{"compound": "chalcopyrite MgSiN2", "system": "+3% uniaxial strain along [110]", "method": "PET-OMAD-S+D3(BJ) (machine-learned potential)", "energy relative to the unstrained cell [meV/atom]": 4.576, "uniaxial stress, positive in tension [GPa]": 4.574}
{"compound": "BaSrZr2O6", "space_group": "P4/mmm", "system": "+1.8% shear strain between [100] and [001]", "method": "r2SCAN", "energy relative to the unstrained cell [meV/atom]": 1.235, "shear stress [GPa]": 1.512}
{"compound": "RhCo3Si4", "space_group": "R3", "system": "+2.4% biaxial strain in the (0001) plane, other dimensions held", "method": "GFN1-xTB (tight binding)", "energy relative to the unstrained cell [meV/atom]": 15.88, "mean in-plane stress, positive in tension [GPa]": 8.102}
{"compound": "Sn2S3Se", "space_group": "Cm", "system": "+1.5% biaxial strain in the (100) plane", "method": "MACE-MPA-0+D3(BJ) (machine-learned potential)", "energy relative to the unstrained cell [meV/atom]": 5.042, "mean in-plane stress, positive in tension [GPa]": 2.256}
{"compound": "MgIn2HfO6", "space_group": "P-3m1", "system": "+0.75% uniaxial strain along [11-20]", "method": "PET-MAD-S 1.6 (machine-learned potential)", "energy relative to the unstrained cell [meV/atom]": 0.304, "uniaxial stress, positive in tension [GPa]": 1.028}
{"compound": "GaAlNP", "space_group": "P3m1", "system": "+2% biaxial strain in the (0001) plane", "method": "PBEsol", "energy relative to the unstrained cell [meV/atom]": 8.631, "mean in-plane stress, positive in tension [GPa]": 4.539}
{"compound": "β-GaS", "space_group": "P63/mmc", "system": "-0.75% biaxial strain in the (0001) plane", "method": "LDA", "energy relative to the unstrained cell [meV/atom]": 1.134, "mean in-plane stress, positive in tension [GPa]": -1.171}
{"compound": "rutile (TiO2)", "system": "+3% biaxial strain in the (001) plane, other dimensions held", "method": "PET-MAD-S 1.6 (machine-learned potential)", "energy relative to the unstrained cell [meV/atom]": 23.55, "mean in-plane stress, positive in tension [GPa]": 11.08}